First-principles data

trigonal Zr<sub>2</sub>PdAuGa<sub>2</sub> (space group P3m1), P3m1 configuration, 50% heteroatomic pairs; GGA-PBEsol (remark: doubtful: the cell's symmetry or starting geometry may have kept it from a lower structure); energy per atom referenced to the P-3m1-ordered phase with 25% unlike pairs: 8.976 meV/atom
trigonal RbTlAg<sub>2</sub>Te<sub>2</sub> (space group P-3m1), P-3m1 configuration, 62% heteroatomic pairs; r²SCAN; energy per atom referenced to the P-3m1-ordered phase with 25% unlike pairs: 8.520 meV/atom
trigonal RbAg<sub>2</sub>TlSe<sub>2</sub> (space group P-3m1), P-3m1 configuration, 62% heteroatomic pairs; HSE; energy per atom referenced to the P-3m1-ordered phase with 25% unlike pairs: 5.721 meV/atom
SrCaO2 (space group P-3m1), P-3m1 order with 12% unlike pairs; SCAN (remark: doubtful: it includes the strain energy of another functional's geometry); energy per atom referenced to the P-3m1-ordered phase with 25% unlike pairs: 0.679 meV/atom